Within r2SCAN with spin–orbit coupling, monoclinic CsH₂BrF₈ (C2/m) is found to have a VB spin splitting of 0.00 meV, a linear-in-k valence-band spin-splitting parameter of 0.00 eV Å, an energy separation of the spin-split conduction bands of 0.00 meV and a coefficient α of the linear-in-k spin splitting in the conduction band of 0.00 eV Å.
monoclinic LiBa₂As₂ (C2/m) was studied in r2SCAN with spin–orbit coupling, where its VB spin splitting equals 0.00 meV, its linear-in-k valence-band spin-splitting parameter equals 0.00 eV Å, its energy separation of the spin-split conduction bands equals 0.00 meV and its coefficient α of the linear-in-k spin splitting in the conduction band equals 0.00 eV Å.
Within r2SCAN with spin–orbit coupling, monoclinic LiAlTeSe (Cc) is found to have a VB spin splitting of 8 meV, a linear-in-k valence-band spin-splitting parameter of 0.16 eV Å and an energy separation of the spin-split conduction bands of 0.00 meV.
monoclinic LiSb(BO₃)₂ (P2₁/c) was studied in r2SCAN with spin–orbit coupling, where its VB spin splitting equals 0.00 meV, its linear-in-k valence-band spin-splitting parameter equals 0.00 eV Å, its energy separation of the spin-split conduction bands equals 0.00 meV and its coefficient α of the linear-in-k spin splitting in the conduction band equals 0.00 eV Å.
Within r2SCAN with spin–orbit coupling, monoclinic CaZn₂F₆ (C2/m) is found to have a VB spin splitting of 0.00 meV, a linear-in-k valence-band spin-splitting parameter of 0.00 eV Å, an energy separation of the spin-split conduction bands of 0.00 meV and a coefficient α of the linear-in-k spin splitting in the conduction band of 0.00 eV Å.
CdZnSeS (R3m) was studied in r2SCAN with spin–orbit coupling, where its VB spin splitting equals 0.00 meV and its energy separation of the spin-split conduction bands equals 0.00 meV.
Within r2SCAN with spin–orbit coupling, C13H16N2O3 (P-1) is found to have a VB spin splitting of 0.00 meV, a linear-in-k valence-band spin-splitting parameter of 0.00 eV Å, an energy separation of the spin-split conduction bands of 0.00 meV and a coefficient α of the linear-in-k spin splitting in the conduction band of 0.00 eV Å.
Within r2SCAN with spin–orbit coupling, tetragonal Bi₂Cu₂HfO₄Se₂ (I4/mmm) is found to have a VB spin splitting of 0.00 meV, a linear-in-k valence-band spin-splitting parameter of 0.00 eV Å, an energy separation of the spin-split conduction bands of 0.00 meV and a coefficient α of the linear-in-k spin splitting in the conduction band of 0.00 eV Å.
tetragonal K₂LiReO₄ (I4̄) was studied in r2SCAN with spin–orbit coupling, where its VB spin splitting equals 2 meV and its energy separation of the spin-split conduction bands equals 270 meV.
Within r2SCAN with spin–orbit coupling, monoclinic C₉H₁₄Cl₂OTi (P2₁) is found to have a VB spin splitting of 0.00 meV and an energy separation of the spin-split conduction bands of 0.00 meV.
tetragonal CdZnO₂ (P4̄m2) was studied in r2SCAN with spin–orbit coupling, where its VB spin splitting equals 0.00 meV, its energy separation of the spin-split conduction bands equals 0.00 meV and its coefficient α of the linear-in-k spin splitting in the conduction band equals 0.07 eV Å.
Na3InSb2 (P21/c) was studied in r2SCAN with spin–orbit coupling, where its VB spin splitting equals 0.00 meV, its linear-in-k valence-band spin-splitting parameter equals 0.00 eV Å, its energy separation of the spin-split conduction bands equals 0.00 meV and its coefficient α of the linear-in-k spin splitting in the conduction band equals 0.00 eV Å.
Within r2SCAN with spin–orbit coupling, monoclinic C₈H₁₆Cl₂S₂Se (C2/c) is found to have a VB spin splitting of 0.00 meV, a linear-in-k valence-band spin-splitting parameter of 0.00 eV Å, an energy separation of the spin-split conduction bands of 0.00 meV and a coefficient α of the linear-in-k spin splitting in the conduction band of 0.00 eV Å.
orthorhombic CsLaMgTe₃ (Cmcm) was studied in r2SCAN with spin–orbit coupling, where its VB spin splitting equals 0.00 meV, its linear-in-k valence-band spin-splitting parameter equals 0.00 eV Å, its energy separation of the spin-split conduction bands equals 0.00 meV and its coefficient α of the linear-in-k spin splitting in the conduction band equals 0.00 eV Å.
triclinic C₁₅H₈OCl₄ (P1) was studied in r2SCAN with spin–orbit coupling, where its VB spin splitting equals 0.00 meV and its energy separation of the spin-split conduction bands equals 0.00 meV.
Within r2SCAN with spin–orbit coupling, orthorhombic SrBi₂Ta₂O₉ (Cmc2₁) is found to have a VB spin splitting of 0.00 meV and an energy separation of the spin-split conduction bands of 130 meV.
Within r2SCAN with spin–orbit coupling, Cd(NO3)(OH) (P21/c) is found to have a VB spin splitting of 0.00 meV, a linear-in-k valence-band spin-splitting parameter of 0.00 eV Å, an energy separation of the spin-split conduction bands of 0.00 meV and a coefficient α of the linear-in-k spin splitting in the conduction band of 0.00 eV Å.
triclinic C₁₁H₁₄BrNO₃S (P1̄) was studied in r2SCAN with spin–orbit coupling, where its VB spin splitting equals 0.00 meV, its linear-in-k valence-band spin-splitting parameter equals 0.00 eV Å, its energy separation of the spin-split conduction bands equals 0.00 meV and its coefficient α of the linear-in-k spin splitting in the conduction band equals 0.00 eV Å.
Within r2SCAN with spin–orbit coupling, monoclinic C₇H₂NBr₃ (P2₁/m) is found to have a VB spin splitting of 0.00 meV, a linear-in-k valence-band spin-splitting parameter of 0.00 eV Å, an energy separation of the spin-split conduction bands of 0.00 meV and a coefficient α of the linear-in-k spin splitting in the conduction band of 0.00 eV Å.
C18H16BrNO2 (P-1) was studied in r2SCAN with spin–orbit coupling, where its VB spin splitting equals 0.00 meV, its linear-in-k valence-band spin-splitting parameter equals 0.00 eV Å, its energy separation of the spin-split conduction bands equals 0.00 meV and its coefficient α of the linear-in-k spin splitting in the conduction band equals 0.00 eV Å.
triclinic C₁₀H₁₂AgN₃O₆ (P1̄) was studied in r2SCAN with spin–orbit coupling, where its VB spin splitting equals 0.00 meV, its linear-in-k valence-band spin-splitting parameter equals 0.00 eV Å, its energy separation of the spin-split conduction bands equals 0.00 meV and its coefficient α of the linear-in-k spin splitting in the conduction band equals 0.00 eV Å.
Sc11Nb3O24 (P1) was studied in r2SCAN with spin–orbit coupling, where its VB spin splitting equals 2 meV and its energy separation of the spin-split conduction bands equals 0.00 meV.
Within r2SCAN with spin–orbit coupling, Rb2ZrW3O12 (C2) is found to have a VB spin splitting of 2 meV, an energy separation of the spin-split conduction bands of 160 meV and a coefficient α of the linear-in-k spin splitting in the conduction band of 0.48 eV Å.
BiInTe (Pnma) was studied in r2SCAN with spin–orbit coupling, where its VB spin splitting equals 0.00 meV, its linear-in-k valence-band spin-splitting parameter equals 0.00 eV Å, its energy separation of the spin-split conduction bands equals 0.00 meV and its coefficient α of the linear-in-k spin splitting in the conduction band equals 0.00 eV Å.
Within r2SCAN with spin–orbit coupling, triclinic C₂H₆ClN₅O₄ (P1̄) is found to have a VB spin splitting of 0.00 meV, a linear-in-k valence-band spin-splitting parameter of 0.00 eV Å, an energy separation of the spin-split conduction bands of 0.00 meV and a coefficient α of the linear-in-k spin splitting in the conduction band of 0.00 eV Å.
trigonal Cs₃NaBe₂F₈ (P3̄m1) was studied in r2SCAN with spin–orbit coupling, where its VB spin splitting equals 0.00 meV, its linear-in-k valence-band spin-splitting parameter equals 0.00 eV Å, its energy separation of the spin-split conduction bands equals 0.00 meV and its coefficient α of the linear-in-k spin splitting in the conduction band equals 0.00 eV Å.
tetragonal Li₂CaH₄ (I4₁/amd) was studied in r2SCAN with spin–orbit coupling, where its VB spin splitting equals 0.00 meV, its linear-in-k valence-band spin-splitting parameter equals 0.00 eV Å, its energy separation of the spin-split conduction bands equals 0.00 meV and its coefficient α of the linear-in-k spin splitting in the conduction band equals 0.00 eV Å.
Within r2SCAN with spin–orbit coupling, monoclinic KLiSnF₄ (P2₁/m) is found to have a VB spin splitting of 0.00 meV, a linear-in-k valence-band spin-splitting parameter of 0.00 eV Å, an energy separation of the spin-split conduction bands of 0.00 meV and a coefficient α of the linear-in-k spin splitting in the conduction band of 0.00 eV Å.
monoclinic C₃₂H₃₂N₂O₃ (C2) was studied in r2SCAN with spin–orbit coupling, where its VB spin splitting equals 0.00 meV and its energy separation of the spin-split conduction bands equals 0.00 meV.
monoclinic C₁₄H₁₄Cl₂N₄O₄ (P2₁/c) was studied in r2SCAN with spin–orbit coupling, where its VB spin splitting equals 0.00 meV, its linear-in-k valence-band spin-splitting parameter equals 0.00 eV Å, its energy separation of the spin-split conduction bands equals 0.00 meV and its coefficient α of the linear-in-k spin splitting in the conduction band equals 0.00 eV Å.
Within r2SCAN with spin–orbit coupling, monoclinic Ba₂PdBr₆ (P2₁/c) is found to have a VB spin splitting of 0.00 meV, a linear-in-k valence-band spin-splitting parameter of 0.00 eV Å, an energy separation of the spin-split conduction bands of 0.00 meV and a coefficient α of the linear-in-k spin splitting in the conduction band of 0.00 eV Å.
rhombohedral SrZrO₃ (R3̄) was studied in r2SCAN with spin–orbit coupling, where its VB spin splitting equals 0.00 meV, its linear-in-k valence-band spin-splitting parameter equals 0.00 eV Å, its energy separation of the spin-split conduction bands equals 0.00 meV and its coefficient α of the linear-in-k spin splitting in the conduction band equals 0.00 eV Å.